Task: estimate the transition-state theory on r²SCAN+rVV10 result for the reaction H* + H* → H2(g) (recombinative desorption) at the two atoms of one dimer (Ge-H and Sn-H) on H-covered Ge(001)-2×1 (2.56 nm² cell) (remark: this method missed its lab check on barriers; a higher saddle may lie on the way; the surface rearranged as it relaxed).
Answer: log10 of the rate constant in s⁻¹ at 300 °C -1.9, log10 of the rate constant in s⁻¹ at 400 °C 0.4 and log10 of the rate constant in s⁻¹ at 500 °C 2.1

Q: What does transition-state theory on r²SCAN+rVV10 give for the reaction SiHCl2* → SiHCl* + Cl* (decomposition of an adsorbed fragment; the group's Cl moves to a surface Ge atom that is three or more bonds from its site, and its Si atom bonds to a surface Ge atom that is two bonds from its site) at the two atoms of one dimer (Ge-SiHCl2 and Ge-H) on otherwise clean Si(001)-2×1, with its top layer of Ge (2.36 nm² cell) (remark: this method missed its lab check on barriers; a state with two lone dangling bonds may have a lower, spin-polarized form)?
A: The log10 of the rate constant in s⁻¹ at 400 °C is 5.9, the log10 of the rate constant in s⁻¹ at 600 °C is 7.4, the log10 of the rate constant in s⁻¹ at 800 °C is 8.3 and the log10 of the rate constant in s⁻¹ at 1000 °C is 9.0.

Q: What does transition-state theory on ωB97M-V//r²SCAN+rVV10 with a CCSD(T) cluster correction give for the reaction Ge2H6(g) + H* → GeH3* + GeH4(g) (exchange with a surface group; the molecule's Ge atom gives one of its own H atoms to the leaving group, and takes the surface's) at a surface Si atom on H-covered Si(001)-2×1, strained by −1.5% in its plane (2.29 nm² cell) (remark: not checked against measurements)?
A: The log10 k_ads→TS (k in s⁻¹) at 800 °C is 4.6 and the log10 k_ads→TS (k in s⁻¹) at 1000 °C is 6.0.

Task: estimate the transition-state theory on HSE06-D3(BJ)//r²SCAN+rVV10 result for the reaction O-H* + O-AlMe(OiPr)* → (O)2Al(OiPr)* + CH4 (later ligand exchange; following O-H* + AlMe2(OiPr) → O-AlMe(OiPr)* + CH4; the grafted Al is bonded to one O and one OH of the surface) on hydroxylated α-Al2O3(0001), with 15.3 bridging OH per nm² (1.37 nm² cell) (remark: r2SCAN+rVV10 missed its lab check on barriers).
Answer: log10 of the rate constant in s⁻¹ at 100 °C 0.3, log10 of the rate constant in s⁻¹ at 200 °C 3.0, log10 of the rate constant in s⁻¹ at 300 °C 4.8 and log10 of the rate constant in s⁻¹ at 400 °C 6.0

Task: estimate the transition-state theory on ωB97M-V//r²SCAN+rVV10 result for the reaction O-SiMe3* + InMe3 → O-InMe2* + SiMe4 (inhibitor's displacement; following O-H* + SiMe3(NMe2) → O-SiMe3* + HNMe2; the grafted Si is bonded to one O of the surface) on α-cristobalite SiO2(101) with 4.9 single silanols per nm² (1.63 nm² cell) (remark: not checked against measurements).
Answer: log10 k_ads→TS (k in s⁻¹) at 100 °C -18.2, log10 k_ads→TS (k in s⁻¹) at 200 °C -11.7, log10 k_ads→TS (k in s⁻¹) at 300 °C -7.4 and log10 k_ads→TS (k in s⁻¹) at 400 °C -4.4

Task: estimate the transition-state theory on HSE06-D3(BJ)//r²SCAN+rVV10 result for the reaction Br* + H* → HBr(g) (recombinative desorption) at the two atoms of one dimer (Ge-Br and Ge-H) on H/Ge(001)-(2×1), H-covered everywhere but the reaction site (2.56 nm² cell) (remark: r2SCAN+rVV10 missed its lab check on barriers; the products lie above the transition state; the saddle may be that of another motion).
Answer: log10 of the rate constant in s⁻¹ at 300 °C -2.7, log10 of the rate constant in s⁻¹ at 400 °C -0.2 and log10 of the rate constant in s⁻¹ at 500 °C 1.7

Task: estimate the transition-state theory on ωB97M-V//r²SCAN+rVV10 result for the reaction CH3* + H* → CH4(g) (recombinative desorption) at two neighbouring atoms of a step's edge (Si-CH3 and Si-H) on otherwise hydrogen-covered (000-1) face of 4H-SiC with bilayer steps (2.62 nm² cell) (remark: r2SCAN+rVV10 missed its lab check on barriers; a spin crossing wasn't calculated; a state with two lone dangling bonds may have a lower, spin-polarized form).
Answer: log10 of the rate constant in s⁻¹ at 1100 °C -0.2, log10 of the rate constant in s⁻¹ at 1350 °C 1.9 and log10 of the rate constant in s⁻¹ at 1600 °C 3.5

Task: estimate the transition-state theory on HSE06-D3(BJ)//r²SCAN+rVV10 result for the reaction NH3(g) → NH2* + H* (dissociative adsorption; NH2 goes to the Ga atom and H to the N atom) at two bonded surface atoms (bare Ga and bare N) on clean Al0.25Ga0.75N (10-10) (1.29 nm² cell) (remark: r2SCAN+rVV10 missed its lab check on barriers; one random arrangement of the alloy; the adsorbed state is at another site).
Answer: log10 k_ads→TS (k in s⁻¹) at 700 °C 7.8, log10 k_ads→TS (k in s⁻¹) at 900 °C 8.8 and log10 k_ads→TS (k in s⁻¹) at 1100 °C 9.5

Task: estimate the transition-state theory on rev-vdW-DF2//r²SCAN+rVV10 result for the reaction Sc (adatom) + In (top layer) → Sc (top layer) + In (adatom) (an adatom's exchange into the top layer) on clean InN(10-10) (1.61 nm² cell) (remark: not checked against measurements).
Answer: log10 of the rate constant in s⁻¹ at 400 °C 11.0, log10 of the rate constant in s⁻¹ at 550 °C 11.3 and log10 of the rate constant in s⁻¹ at 700 °C 11.6

Q: What does transition-state theory on r²SCAN+rVV10 give for the reaction N-AlMe2* + NH3 → N-AlMe(NH2)* + CH4 (co-reactant's ligand exchange; following N-H* + AlMe3 → N-AlMe2* + CH4; the grafted Al is bonded to one N and two NH2 of the surface) on β-Si3N4(0001) substrate with reactive-site densities of 6.0 NH2/nm² and 6.0 NH/nm² (1.50 nm² cell) (remark: this method missed its lab check on barriers)?
A: The log10 k_ads→TS (k in s⁻¹) at 300 °C is -2.1 and the log10 k_ads→TS (k in s⁻¹) at 400 °C is 0.0.

Task: estimate the transition-state theory on HSE06-D3(BJ)//r²SCAN+rVV10 with a CCSD(T) cluster correction result for the reaction Si2H6(g) → SiH3* + SiH3* (dissociative adsorption; SiH3 goes to the Si atom and SiH3 to the Ga atom) at the two atoms of one dimer (bare Si and bare Ga) on H/Si(001)-(2×1), H-covered everywhere but the reaction site (2.36 nm² cell) (remark: r2SCAN+rVV10 missed its lab check on barriers).
Answer: log10 k_ads→TS (k in s⁻¹) at 800 °C 9.1 and log10 k_ads→TS (k in s⁻¹) at 1000 °C 9.6

Q: What does transition-state theory on r²SCAN+rVV10 give for the etch step *Al + *F → AlF(g) (the Al is an adatom, and takes F from the terrace) on NiAl(110) with 1.1 F per nm² on its terrace (0.92 nm² cell) (remark: not checked against measurements; another form of the site takes a further ligand with no barrier; the products lie above the transition state)?
A: The log10 of the rate constant for crossing the barrier (in s⁻¹) at 25 °C is 11.0, the log10 of the rate constant for crossing the barrier (in s⁻¹) at 250 °C is 11.6 and the log10 of the rate constant for crossing the barrier (in s⁻¹) at 600 °C is 11.9.